Simulation summary

HfTe5 (Cm, No. 8), 2D slab, 3L
functional: DFT-LDA
remark: doubtful
electron affinity: 4.71 eV

Ba2Ga2Pd, film, in (001) orientation,, approximately 11 Å thick, indexed in the unit cell of the ordered structure
functional: MVS
work function: 2.39 eV

Hf2Cu2Ga (P4/mbm)
functional: AM05
calculated band gap: 0.00 eV

Ag2Al (P21/m), (010) surface, 7.5 Å film
functional: r²SCAN
mean distance to the nearest neighbour: 2.673 Å
distance between the film's outermost nuclei: 5.928 Å
shortest distance between two atoms: 2.616 Å

Pt2Se8SnTa (Pm, No. 6), neutral point defect V_Se (site 5 of 8), cell size N_atoms = 24
functional: HSE03
density of states within about 0.4 eV of the Fermi level: 0.201 states/eV per atom

GeS, 2D slab
functional: HISS
calculated widest gap near the Fermi level: 3.590 eV
calculated gap between filled and empty levels: 3.590 eV

(11-20) HfP2Sr surface (R3m, No. 160), 7.6 Å slab
functional: HISS
ionization potential: 3.98 eV

LiC2HO2 (P-1), (010) surface, 14.1 Å film
functional: GGA-PBEsol
surface energy: 0.29 J/m²

CoIr2Sc3 (P-3m1, No. 164)
functional: r²SCAN
volume: 16.3 Å³ per atom

LiLuS2 (I4_1/amd, No. 141)
functional: MACE-MPA-0 (machine-learned potential)
lowest optical phonon at the zone centre (negative if imaginary): 74.75 cm⁻¹

CuF5Hg (C2/m, No. 12)
functional: SCAN0
remark: doubtful
calculated widest gap near the Fermi level: 3.520 eV

BiTi3 (Pm-3n, No. 223), neutral point defect V_Bi, titanium-rich, 32 atoms/cell
functional: DFT-LDA
remark: doubtful: it includes the strain energy of another functional's geometry
defect formation energy: 3.81 eV